Computed values

tetragonal Zn7S5Se2 [I-4m2], +3.38% shear strain between [001] and [100] / GGA-PBEsol / average nearest-neighbor distance ⟨d_NN⟩ 2.335 Å / minimum distance from Se to its nearest neighbors 2.405 Å / longest Se–neighbour distance in the first coordination sphere 2.432 Å
tetragonal PbSiGe2 [P-4m2], +2.4% uniaxial strain along [100], other dimensions held / GGA-PBEsol / average nearest-neighbor distance ⟨d_NN⟩ 2.525 Å / minimum distance from Si to its nearest neighbors 2.461 Å / longest Si–neighbour distance in the first coordination sphere 2.482 Å
cubic rubidium bromide RbBr [Pm-3m], +2% biaxial strain in the (001) plane, other dimensions held / LDA / average nearest-neighbor distance ⟨d_NN⟩ 3.482 Å / minimum distance from Rb to its nearest neighbors 3.482 Å / longest Rb–neighbour distance in the first coordination sphere 3.482 Å
PtOS [P4/nmm], on the lattice of ZrOS / GGA-PBEsol / average nearest-neighbor distance ⟨d_NN⟩ 2.375 Å / ⟨d⟩ from the Pt site to its 4 NNs 2.331 Å
Sb2S3, two-dimensional (2D) nanosheet, +2.25% biaxial strain in its plane / GGA-PBEsol / average nearest-neighbor distance ⟨d_NN⟩ 2.502 Å / separation of the outermost nuclei along the surface normal 4.752 Å / minimum distance from Sb to its nearest neighbors 2.423 Å / longest Sb–neighbour distance in the first coordination sphere 2.904 Å
Cs2O [R-3m], +3% uniaxial strain along [1-100], other dimensions held / GGA-PBE / average nearest-neighbor distance ⟨d_NN⟩ 2.892 Å / minimum distance from O to its nearest neighbors 2.892 Å / longest O–neighbour distance in the first coordination sphere 2.956 Å
tetragonal WFeZn2 intermetallic [P4/mmm], on the lattice of CrFeZn2 / GGA-PBEsol / average nearest-neighbor distance ⟨d_NN⟩ 2.514 Å / ⟨d⟩ from the W site to its 14 NNs 2.771 Å
tetragonal LiNa2SbI6 [P4/m], on the lattice of LiAg2SbI6 / GGA-PBE / average nearest-neighbor distance ⟨d_NN⟩ 3.010 Å / ⟨d⟩ from the Na site to its 4 NNs 3.418 Å
monoclinic ordered Cd0.25Mg0.75O [Cm], +1.8% shear strain between [010] and [001] / GGA-PBE / average nearest-neighbor distance ⟨d_NN⟩ 2.016 Å / minimum distance from O to its nearest neighbors 1.962 Å / longest O–neighbour distance in the first coordination sphere 2.211 Å
monoclinic OsFeNi6 intermetallic [C2/m], +3% biaxial strain in the (001) plane, other dimensions held / GGA-PBE / average nearest-neighbor distance ⟨d_NN⟩ 2.539 Å / minimum distance from Os to its nearest neighbors 2.542 Å / longest Os–neighbour distance in the first coordination sphere 2.605 Å
Sn5SeTe4 [R-3m], +1% biaxial strain in the (0001) plane, other dimensions held / GGA-PBEsol / average nearest-neighbor distance ⟨d_NN⟩ 3.116 Å / minimum distance from Sn to its nearest neighbors 3.022 Å / longest Sn–neighbour distance in the first coordination sphere 3.163 Å
trigonal Mg3Bi2 intermetallic [P-3m1], on the lattice of Mg3Sb2 / r²SCAN / average nearest-neighbor distance ⟨d_NN⟩ 2.899 Å / ⟨d⟩ from the Bi site to its 7 NNs 2.966 Å